DFT results

| compound | system | theory | remark | ε(+1/0) − E_VBM, 4H-SiC [eV] | ε(0/-1) − E_VBM, 4H-SiC [eV] |
|---|---|---|---|---|---|
| O on C's site with added H near the interface of nitrided SiO2 on the polar faces of 4H-SiC | interface 1 of nitrided SiO2 on Si-face 4H-SiC (0001), 3.3 Å into the 4H-SiC | TASK | one site in one model; the same calculation in HSE06 missed its lab check | 2.66 | 2.71 |